Calculated properties

We ran r2SCAN+rVV10 on the silver tin telluride AgSn2Te3 (space group No. 71) (+2% uniaxial strain along [010]) and found that its density of states within about 0.2 eV of the Fermi level is 0.375 states/eV per atom.
We ran DFT-r2SCAN on Ge8SiC (space group No. 44) and found that its energy of formation is 0.26 eV per atom.
When Ga4SnSb2Se (space group I-42m) is calculated with PET-OMAD-S (machine-learned potential), the energy of formation is -0.16 eV per atom.
We ran OFR2 on Ti2CuPtGa2 intermetallic (space group No. 187) and found that its calculated band gap is 0.00 eV.